Simulation summary

BiSbS<sub>3</sub>, 2D sheet, ε<sub>yy</sub> = +1.5%, other strain components zero, y in-plane and ⊥ shortest lattice vector by PBEsol (remark: doubtful) => valence band maximum below the vacuum level 6.06 eV
HfCu (Pm-3m) by r²SCAN => heat of formation -0.08 eV/atom
Si<sub>5</sub>C<sub>3</sub> (P-43m), +3% biaxial (001) strain at constant perpendicular cell length by PBE => lowest Γ-point phonon frequency excluding acoustic modes (imaginary reported as negative) 245.9 cm-1
Mg<sub>3</sub>Cd<sub>3</sub>SeTe<sub>5</sub> (P3m1), +1.5% [11-20]/[1-100] shear strain by HSE06@PBE => calculated energy gap 1.81 eV
Ca<sub>4</sub>SbB<sub>3</sub>O<sub>10</sub> (Cm) by PBE => atomic volume 13.1 Å³ per atom
Pb<sub>3</sub>HfZr<sub>2</sub>S<sub>9</sub> (Cmmm) by PBEsol => atomic volume 24.5 Å³ per atom
TaWAl<sub>10</sub> (P312), +2.4% strain along the [11-20] axis, no transverse cell relaxation by r²SCAN => average nearest-neighbor distance 2.756 angstrom, shortest Al–neighbor distance in the first coordination shell 2.743 angstrom, largest Al–ligand distance in the first coordination shell 2.915 angstrom
In<sub>2</sub>PSb (P3m1) by PET-OMat-S (machine-learned potential) => lowest Γ-point phonon frequency excluding acoustic modes (imaginary reported as negative) 36.63 cm-1
silicon(IV) oxide (R32) by PET-OMat-S (machine-learned potential) => bulk modulus B<sub>0</sub> 65 GPa [lab value: SiO2 (amorphous, fused silica): bulk modulus = 38 GPa]
zinc monoselenide by PBEsol => bulk modulus B<sub>0</sub> 64 GPa [lab value: bulk modulus = 62.4 GPa (zincblende)]
Nb<sub>3</sub>Sb (Pm-3n) by r²SCAN (remark: doubtful) => density of states N(E) averaged over approximately E<sub>F</sub> ± 0.2 eV 0.427 states/eV per atom
SnSi<sub>4</sub>Ge<sub>5</sub> (R3m), -2% isotropic strain within the (11-20) plane by PBE => unit cell dimension a 3.993 angstrom, unit-cell edge length c 48.75 angstrom, calculated density 4.330 g/cm^3, average nearest-neighbor distance 2.418 angstrom, shortest Sn–neighbor distance in the first coordination shell 2.553 angstrom, largest Sn–ligand distance in the first coordination shell 2.577 angstrom